InGaZnO4 in the amorphous state, O atom (of a hydroxyl; neighbours In at 2.12 Å (which has 6 O), In at 2.13 Å (6 O); H at 0.963 Å; 0.96 Å from the defect) at interstitial H (charge +1; as a hydroxyl; nearest metals In at 2.6 Å, In at 2.7 Å, Ga at 3.0 Å, Ga at 3.0 Å and Zn at 3.4 Å) by HSE06 on r²SCAN geometries (remark: such values missed their lab check; a learned potential made the glass; the sign means little, as η is near 1) → quadrupole coupling C_Q of ¹⁷O -7.43 MHz, field-gradient asymmetry η 0.93